Computed values

Cs2Hg3Se4 (Ibam)
functional: a learned potential, on slabs that it relaxed and DFT didn't
⟨γ⟩_Wulff (MLIP-relaxed slabs, not DFT-relaxed): 0.30 J/m²
percentage area of the dominant form in the equilibrium habit, from slabs optimised with a machine-learned interatomic potential and not DFT: 39 %
Wulff shape flatness (MLIP-relaxed slabs, no DFT relaxation): 1.19
Wulff shape elongation (MLIP-relaxed slabs, no DFT relaxation): 1.236
Wulff shape sphericity (MLIP-relaxed slabs, no DFT relaxation): 0.94

gahnite (ZnAl2O4)
functional: a learned potential, on slabs that it relaxed and DFT didn't
⟨γ⟩_Wulff (MLIP-relaxed slabs, not DFT-relaxed): 2.05 J/m²
percentage area of the dominant form in the equilibrium habit, from slabs optimised with a machine-learned interatomic potential and not DFT: 44 %
Wulff shape flatness (MLIP-relaxed slabs, no DFT relaxation): 1
Wulff shape elongation (MLIP-relaxed slabs, no DFT relaxation): 1
Wulff shape sphericity (MLIP-relaxed slabs, no DFT relaxation): 0.925

MgSn(AsO4)2 (C2/m)
functional: a learned potential, on slabs that it relaxed and DFT didn't
⟨γ⟩_Wulff (MLIP-relaxed slabs, not DFT-relaxed): 0.94 J/m²
percentage area of the dominant form in the equilibrium habit, from slabs optimised with a machine-learned interatomic potential and not DFT: 38 %
Wulff shape flatness (MLIP-relaxed slabs, no DFT relaxation): 1.69
Wulff shape elongation (MLIP-relaxed slabs, no DFT relaxation): 1.14
Wulff shape sphericity (MLIP-relaxed slabs, no DFT relaxation): 0.852

BiMg2O2(PO4) (Cmcm)
functional: a learned potential, on slabs that it relaxed and DFT didn't
⟨γ⟩_Wulff (MLIP-relaxed slabs, not DFT-relaxed): 0.98 J/m²
percentage area of the dominant form in the equilibrium habit, from slabs optimised with a machine-learned interatomic potential and not DFT: 54 %
Wulff shape flatness (MLIP-relaxed slabs, no DFT relaxation): 1.01
Wulff shape elongation (MLIP-relaxed slabs, no DFT relaxation): 1.203
Wulff shape sphericity (MLIP-relaxed slabs, no DFT relaxation): 0.92

Yb2Te5O13 (P-1)
functional: a learned potential, on slabs that it relaxed and DFT didn't
⟨γ⟩_Wulff (MLIP-relaxed slabs, not DFT-relaxed): 0.51 J/m²
percentage area of the dominant form in the equilibrium habit, from slabs optimised with a machine-learned interatomic potential and not DFT: 37 %
Wulff shape flatness (MLIP-relaxed slabs, no DFT relaxation): 1.56
Wulff shape elongation (MLIP-relaxed slabs, no DFT relaxation): 1.25
Wulff shape sphericity (MLIP-relaxed slabs, no DFT relaxation): 0.85

Ba8IrO2 (C2/m)
functional: a learned potential, on slabs that it relaxed and DFT didn't
⟨γ⟩_Wulff (MLIP-relaxed slabs, not DFT-relaxed): 0.31 J/m²
percentage area of the dominant form in the equilibrium habit, from slabs optimised with a machine-learned interatomic potential and not DFT: 43 %
Wulff shape flatness (MLIP-relaxed slabs, no DFT relaxation): 1.323
Wulff shape elongation (MLIP-relaxed slabs, no DFT relaxation): 1.13
Wulff shape sphericity (MLIP-relaxed slabs, no DFT relaxation): 0.90

TiP (P6_3/mmc)
functional: a learned potential, on slabs that it relaxed and DFT didn't
⟨γ⟩_Wulff (MLIP-relaxed slabs, not DFT-relaxed): 1.80 J/m²
percentage area of the dominant form in the equilibrium habit, from slabs optimised with a machine-learned interatomic potential and not DFT: 53.6 %
Wulff shape flatness (MLIP-relaxed slabs, no DFT relaxation): 1
Wulff shape elongation (MLIP-relaxed slabs, no DFT relaxation): 1.17
Wulff shape sphericity (MLIP-relaxed slabs, no DFT relaxation): 0.93

Nb6PtAu (Pm-3)
functional: a learned potential, on slabs that it relaxed and DFT didn't
⟨γ⟩_Wulff (MLIP-relaxed slabs, not DFT-relaxed): 2.80 J/m²
percentage area of the dominant form in the equilibrium habit, from slabs optimised with a machine-learned interatomic potential and not DFT: 49 %
Wulff shape flatness (MLIP-relaxed slabs, no DFT relaxation): 1
Wulff shape elongation (MLIP-relaxed slabs, no DFT relaxation): 1
Wulff shape sphericity (MLIP-relaxed slabs, no DFT relaxation): 0.98

Ga2BiAs (I-42d), face: (0 0 1)
functional: a learned potential, on slabs that it relaxed and DFT didn't
⟨γ⟩_Wulff (MLIP-relaxed slabs, not DFT-relaxed): 0.67 J/m²
percentage area of the dominant form in the equilibrium habit, from slabs optimised with a machine-learned interatomic potential and not DFT: 56 %
Wulff shape flatness (MLIP-relaxed slabs, no DFT relaxation): 1
Wulff shape elongation (MLIP-relaxed slabs, no DFT relaxation): 1.02
Wulff shape sphericity (MLIP-relaxed slabs, no DFT relaxation): 0.94
relative area of the {001} form in the equilibrium morphology (slabs optimised with a machine-learning force field, not by DFT): 1.7 %

Sc2Te (Pnma)
functional: a learned potential, on slabs that it relaxed and DFT didn't
⟨γ⟩_Wulff (MLIP-relaxed slabs, not DFT-relaxed): 1.14 J/m²
percentage area of the dominant form in the equilibrium habit, from slabs optimised with a machine-learned interatomic potential and not DFT: 14 %
Wulff shape flatness (MLIP-relaxed slabs, no DFT relaxation): 1.1
Wulff shape elongation (MLIP-relaxed slabs, no DFT relaxation): 1.05
Wulff shape sphericity (MLIP-relaxed slabs, no DFT relaxation): 0.97

T′-La2CuO4
functional: a learned potential, on slabs that it relaxed and DFT didn't
⟨γ⟩_Wulff (MLIP-relaxed slabs, not DFT-relaxed): 1.17 J/m²
percentage area of the dominant form in the equilibrium habit, from slabs optimised with a machine-learned interatomic potential and not DFT: 51 %
Wulff shape flatness (MLIP-relaxed slabs, no DFT relaxation): 1.106
Wulff shape elongation (MLIP-relaxed slabs, no DFT relaxation): 1
Wulff shape sphericity (MLIP-relaxed slabs, no DFT relaxation): 0.93

Sr7Os4O19 (C2/m)
functional: a learned potential, on slabs that it relaxed and DFT didn't
⟨γ⟩_Wulff (MLIP-relaxed slabs, not DFT-relaxed): 0.88 J/m²
percentage area of the dominant form in the equilibrium habit, from slabs optimised with a machine-learned interatomic potential and not DFT: 18 %
Wulff shape flatness (MLIP-relaxed slabs, no DFT relaxation): 1.221
Wulff shape elongation (MLIP-relaxed slabs, no DFT relaxation): 1.05
Wulff shape sphericity (MLIP-relaxed slabs, no DFT relaxation): 0.93